Simulation summary

r2SCAN ΔSCF on r2SCAN+rVV10 geometries run on bare (111)-oriented platinum surface, surface Pt atom (bonded to 9 Pt; level with the surface's top heavy atom; one of 16 alike) finished: Pt 4f7/2 core-level binding energy relative to EF (calibrated against one experimental peak) = 70.72 eV, ΔBE(Pt 4f7/2) vs. the substrate peak = -0.34 eV, Pt 4f7/2 BE shift from the substrate line (initial-state part only) = -0.45 eV, final-state contribution to the Pt 4f7/2 core-level shift relative to the substrate peak = 0.11 eV
PBEsol ΔSCF on r2SCAN+rVV10 geometries run on bare (0001)-oriented ruthenium surface, Pt atom (in C9H15Pt; bonded to 8 C) of the adsorbed product of the step Pt(MeCp)Me3 → C9H15Pt* + H* (Pt(MeCp)Me3 dissociates at a C-H bond of the ring's methyl), adsorbate coverage of 0.99 per nm² (remark: its lab check passed, but had no case like this; its calibration, in a metal, may not carry over; the product may have lower forms; a charge-transfer final state, so the main line may lie higher; less sure for a transition metal in a compound) finished: Pt 4f7/2 core-level binding energy relative to EF (calibrated against one experimental peak) = 73.22 eV
r2SCAN ΔSCF on r2SCAN+rVV10 geometries run on clean (001) face of TiSi2 in the C54 structure, Pt atom (in C3H9Pt; bonded to 3 C, and to 2 Si and Ti of the surface) of reacted Pt(MeCp)Me3 (split into C3H9Pt (on Si and Ti) and C6H7 (on Ti)), adsorbate coverage of 0.64 per nm² (remark: its lab check passed, but had no case like this; the thin slab distorts; the surface is metastable, as it has a lower form; its calibration, in a metal, may not carry over; other products may be lower; less sure for a transition metal in a compound) finished: Pt 4f7/2 core-level binding energy relative to EF (calibrated against one experimental peak) = 73.09 eV